| Crystal | System | Theory | Remark | Result |
|---|---|---|---|---|
| β-Si$_3$N$_4$ | $\mathrm{Sc_{Si}}$ center, charge 0, spin 1/2, about Cs symmetry, nucleus: Si with 4 N at 1.71 to 1.74 Å, 1.74 Å from the atom with the most spin, the higher in isotropic coupling's size of 2 such | DD-PBE0 on HSE06 geometries | the isotropic part lacks core polarization | ²⁹Si isotropic hf coupling (A$_{xx}$ + A$_{yy}$ + A$_{zz}$)/3 25.7 MHz; A$_{dip}$(²⁹Si) (A∥ = A$_{iso}$ + 2A_dip) -0.23 MHz |
| vitreous WO$_3$ | one Ar atom, static structure, most stable location in one simulation box, center-to-nearest-atom distance in undisturbed glass: 3.17 Å, shortest contact: Ar···O 3.24 Å | r2SCAN+rVV10 | a learned potential made the glass; its cells are open ones, with large voids | highest harmonic vibrational wavenumber of the guest in the rigid glass 70 cm-1; 2nd highest guest harmonic frequency in the frozen-host approximation 50 cm-1; 3rd highest harmonic vibrational wavenumber of the guest in the rigid glass 30 cm-1 |
| Ir(111) with no preadsorbed species | gain peak (mostly the antisymmetric deformation of CH3 bonded to N; the higher in wavenumber of 2 such) in the infrared difference spectrum (after less before, reacting groups only, field normal to the surface, 20 cm-1 line width) of the step Hf(NMe2)4 → Hf(NMe2)3* + NMe2*, computational cell 1.0 nm² in area | r2SCAN+rVV10 | not checked against measurements; the product may have lower forms | IR band strength gained per cell, quoted for a single line with the same peak height 8.1 km/mol |
| interstitial O near the a-Al$_2$O$_3$/a-SiO$_2$ interface | a-Al$_2$O$_3$ side, 4.7 Å from interface 1, nearest neighbors 2 Al and 1 O (q = +1), 3 Al (q = -2) | TASK | one site in one model; a metastable level in HSE06; includes a wider rearrangement of the stack; not converged with the cell's size; the same calculation in HSE06 missed its lab check | trap energy E$_T$ − E$_V$ for the 0/-1 transition, with respect to the a-Al$_2$O$_3$ valence band 1.29 eV |
| reaction HfCp(NH)Cl2* → Hf(HCl)CpNCl* on Hf/N-terminated HfN(100) | - | optB88-vdW//rev-vdW-DF2 | this method puts whole depositions too far uphill | ΔE of reaction with adsorbates at infinite separation 3.01 eV |
| anatase TiO$_2$ | $\mathrm{Zn_{Ti}}$ center, M$_{tot}$ = 2 μ_B at q = +2, M$_{tot}$ = 1 μ_B at q = +1 | DD-r2SCAN | the same atoms are lower as another defect; such values missed their lab check | classical (Franck-Condon) emission energy for radiative electron capture at charge +2 1.72 eV |
| one O atom on free-standing graphene with a 55-77 Stone-Wales defect | - | RPBE-D3(0) on r2SCAN+rVV10 geometries | r2SCAN+rVV10 missed the one such barrier measured; bonds of the sheet break open; partly strain, at r2SCAN+rVV10's lattice constant | E$_{TS}$ for permeation (relative to the free atom) -0.89 eV; permeation transition-state energy relative to ½ O$_2$ 2.00 eV; energy at the transition state for passing through, with respect to adsorption on the pristine sheet 0.93 eV |
| CH$_3$OH* → CH$_2$OH* + H* on Ru(10$\bar{1}$5) precovered with 1.2 dmbd nm⁻² | 1.69 nm² cell, dmbd: 2,3-dimethylbutadiene | harmonic transition-state theory on optB88-vdW//rev-vdW-DF2 | the same calculation in rev-vdW-DF2 missed its lab check on clean surfaces' barriers; any barrier to entering the layer is left out | log10 of the reactive sticking coefficient at 300 °C, neglecting site blocking by the layer 0.0 |
| B1 MgO | nearest-neighbor $\mathrm{Ti_{Mg}}$–$\mathrm{V_{O}}$ pair, net charge +1, spin state S = 1/2, defect symmetry ~C2v | r2SCAN on HSE06 geometries | - | total magnesium spin population 0.01 electrons; total oxygen spin population 0.09 electrons; total titanium spin population 0.91 electrons |
| O-deficient site (V_O) with 2 H added, close to the a-SiO$_2$/a-InGaZnO$_4$ interface | d$_{int}$ = 2.2 Å (in a-InGaZnO$_4$, from interface #2) | r²SCAN | one site in one model; one charge is only metastable; the passivant doesn't stay bonded at the defect; a nearby site is lower; a lower state of another sort isn't counted; includes a wider rearrangement of the stack; an unsure charge correction; the same calculation in HSE06 missed its lab check | trap energy E$_T$ − E$_V$ for the +4/+3 transition, with respect to the a-InGaZnO$_4$ valence band 2.80 eV |
| lone titanium (Ti) atom on free-standing pristine monolayer 1H-WSe$_2$, lattice stretched 2% in both in-plane directions | - | RPBE on r2SCAN+rVV10 geometries | the same calculation in r2SCAN+rVV10 missed its lab check; at its deepest site the atom has taken the place of one W, which it pushed off | −ΔE$_{ads}$ at the most stable site, relative to the free atom 2.21 eV |
| bare (111)-oriented platinum surface | ordered monolayer of the phosphonic acid C6H6F9O3P (R-PO(OH)2 → RPO3H* + ½ H2, R = 1H,1H,2H,2H-perfluorohexyl) | optB88-vdW on rev-vdW-DF2 geometries | not checked against measurements; a small difference, which magnifies errors | ΔE$_{rxn}$ per additional molecule for a coverage change from 2.50 to 3.00 nm⁻² (exothermic if negative) -1.7 eV; ΔE$_{rxn}$ per additional molecule for a coverage change from 3.00 to 3.75 nm⁻² (exothermic if negative) -1.8 eV |